Simulation summary

| Compound | Space group | Functional | Resistivity at 300 K of a square wire 8 nm wide in r2SCAN [μΩ cm] |
|---|---|---|---|
| cubic Ti8C7 | Fm-3m | r²SCAN | 81.4 |
| orthorhombic TiBeB | Imma | r²SCAN | 23.4 |
| TbAs | Fm-3m | r²SCAN | 110.5 |